When the (010) surface of InV2O6 (space group P-1) (ending in O over V) is calculated with r2SCAN+U, the vertical relaxation of surface oxygen (negative towards the centre of the slab) is 0.20 angstrom.
We ran r²SCAN on the Y₄Co₄Ga(100) surface (space group C2/m, monoclinic) (Y-terminated, with Y and Co beneath) and found that its vertical relaxation of surface yttrium (negative towards the centre of the slab) is -0.18 angstrom.
We ran r²SCAN on the AgCd₂GaS₄(001) surface (space group I4̄2m, tetragonal) (terminated by a half-occupied layer of Cd, with 2 S beneath) and found that its vertical relaxation of surface cadmium (negative towards the centre of the slab) is -1.24 angstrom.
We ran r²SCAN on the Pt(110) surface (terminated by a half-occupied layer of Pt, with Pt beneath) and found that its vertical relaxation of surface platinum (negative towards the centre of the slab) is -0.25 angstrom.
When the LiNO₃(101̄1) surface (space group R3̄c, rhombohedral) (terminated by a half-occupied layer of LiO₂, with NO beneath) is calculated with r²SCAN, the vertical relaxation of surface lithium (negative towards the centre of the slab) is -0.29 angstrom.
When the La₃InO₃(010) surface (space group C2/m, monoclinic) (La₃InO₃-terminated, with La₃InO₃ beneath) is calculated with r²SCAN, the vertical relaxation of surface lanthanum (negative towards the centre of the slab) is -0.07 angstrom and the vertical relaxation of surface indium (negative towards the centre of the slab) is -0.57 angstrom.
We ran r²SCAN on the (10-10) surface of BaAl2Si2O8 (space group P-3) (ending in half a plane of BaO2 over AlSiO) and found that its vertical relaxation of surface barium (negative towards the centre of the slab) is 0.14 angstrom.
We ran r2SCAN+rVV10 on the rock-salt PbTe(111) surface (terminated by a half-occupied layer of Te, with Pb beneath) and found that its vertical relaxation of surface tellurium (negative towards the centre of the slab) is 0.02 angstrom.
We ran r2SCAN+rVV10 on the Ta₂PdS₆(401̄) surface (space group C2/m, monoclinic) (S-terminated, with S, Ta, S and Pd beneath) and found that its vertical relaxation of surface sulfur (negative towards the centre of the slab) is -0.66 angstrom.
We ran r²SCAN on the SrPdAs(0001) surface (space group P6₃/mmc, hexagonal) (terminated by a half-occupied layer of Sr, with PdAs beneath) and found that its vertical relaxation of surface strontium (negative towards the centre of the slab) is -0.44 angstrom.
When the Sr₃Ru₄Ga₄(100) surface (space group I4̄3m, cubic) (terminated by 2 Ga, with 2 Ru beneath) is calculated with r²SCAN, the vertical relaxation of surface gallium (negative towards the centre of the slab) is -0.13 angstrom.
When the YFe₄Ge₂(001) surface (space group P4₂/mnm, tetragonal) (YFe₄Ge₂-terminated, with YFe₄Ge₂ beneath) is calculated with r²SCAN, the vertical relaxation of surface yttrium (negative towards the centre of the slab) is -0.02 angstrom, the vertical relaxation of surface iron (negative towards the centre of the slab) is -0.20 angstrom and the vertical relaxation of surface germanium (negative towards the centre of the slab) is 0.16 angstrom.
When the LaFe₂AsN(100) surface (space group Cmcm, orthorhombic) (LaFe₂AsN-terminated, with LaFe₂AsN beneath) is calculated with r²SCAN, the vertical relaxation of surface arsenic (negative towards the centre of the slab) is 0.18 angstrom, the vertical relaxation of surface iron (negative towards the centre of the slab) is -0.20 angstrom, the vertical relaxation of surface nitrogen (negative towards the centre of the slab) is -0.27 angstrom and the vertical relaxation of surface lanthanum (negative towards the centre of the slab) is -0.12 angstrom.
When the Sr₆Te₃SeS₂(101̄) surface (space group C2/m, monoclinic) (Sr₆Te₃SeS₂-terminated, with Sr₆Te₃SeS₂ beneath) is calculated with r2SCAN+rVV10, the vertical relaxation of surface strontium (negative towards the centre of the slab) is -0.07 angstrom, the vertical relaxation of surface tellurium (negative towards the centre of the slab) is 0.18 angstrom, the vertical relaxation of surface selenium (negative towards the centre of the slab) is -0.02 angstrom and the vertical relaxation of surface sulfur (negative towards the centre of the slab) is -0.12 angstrom.
We ran r²SCAN on the (110) surface plane of spodumene (LiAlSi₂O₆) (O-terminated, with AlO beneath) and found that its vertical relaxation of surface oxygen (negative towards the centre of the slab) is 0.08 angstrom.
We ran r²SCAN on the Ti₄CN₃(011̄8) surface (space group R3̄m, rhombohedral) (Ti₄CN₃-terminated, with Ti₄CN₃ beneath) and found that its vertical relaxation of surface nitrogen (negative towards the centre of the slab) is 0.03 angstrom, its vertical relaxation of surface titanium (negative towards the centre of the slab) is -0.11 angstrom and its vertical relaxation of surface carbon (negative towards the centre of the slab) is 0.07 angstrom.
We ran r²SCAN on the triclinic Ag₂Mo₂O₇(010) surface (O-terminated, with O and Ag beneath) and found that its vertical relaxation of surface oxygen (negative towards the centre of the slab) is 0.10 angstrom.
We ran r²SCAN on the AgMnS₂(001) surface (space group C2/m, monoclinic) (terminated by a half-occupied layer of Ag, with S beneath) and found that its vertical relaxation of surface silver (negative towards the centre of the slab) is 0.06 angstrom.
We ran r²SCAN on the η-Ti₄Cu₂O(100) surface (terminated by a half-occupied layer of Ti₂O₂, with 2 Cu beneath) and found that its vertical relaxation of surface titanium (negative towards the centre of the slab) is -0.12 angstrom and its vertical relaxation of surface oxygen (negative towards the centre of the slab) is -0.31 angstrom.
When the pyrite-type OsS₂(100) surface (space group Pa3̄, cubic) (S-terminated, with Os beneath) is calculated with r²SCAN, the vertical relaxation of surface sulfur (negative towards the centre of the slab) is -0.03 angstrom.
When the (111) surface of TiNb4 (space group Fmmm) (ending in Nb over Nb and Ti) is calculated with r²SCAN, the vertical relaxation of surface niobium (negative towards the centre of the slab) is -0.23 angstrom.
We ran r²SCAN on the beta-SbO₂(100) surface (terminated by a half-occupied layer of Sb, with O beneath) and found that its vertical relaxation of surface antimony (negative towards the centre of the slab) is -0.70 angstrom.
When the (100) surface of BaMo2TeO9 (space group P21) (ending in O (out of 3 O) over 2 O (out of 3 O) and Mo2O) is calculated with r²SCAN, the vertical relaxation of surface oxygen (negative towards the centre of the slab) is 0.04 angstrom.
When the Mn₂Ga₂Ge(100) surface (space group C2/m, monoclinic) (terminated by a half-occupied layer of Ge, with MnGa beneath) is calculated with r²SCAN, the vertical relaxation of surface germanium (negative towards the centre of the slab) is -0.14 angstrom.
We ran r2SCAN+rVV10 on the Ni(O₂)₂F₂(100) surface (space group Pca2₁, orthorhombic) (O-terminated, with O and O beneath) and found that its vertical relaxation of surface oxygen (negative towards the centre of the slab) is 0.03 angstrom.
We ran r²SCAN on the Ba₂SnF₈(010) surface (space group C2/m, monoclinic) (terminated by 2 F, with Ba₂SnF₄ beneath) and found that its vertical relaxation of surface fluorine (negative towards the centre of the slab) is -0.12 angstrom.
We ran r²SCAN on the CaMg₅Se₆(111̄) surface (space group C2/m, monoclinic) (Se-terminated, with 2 Mg beneath) and found that its vertical relaxation of surface selenium (negative towards the centre of the slab) is 0.09 angstrom.